{"formula": "LiTaOsPb", "sg": "F-43m", "xc": "MS0", "mh* (harmonic average over directions) [m₀]": 0.466}
{"formula": "Ba2P", "sg": "Fm-3m", "xc": "DFT-PBEsol", "cell volume per atom [Å3/atom]": 36}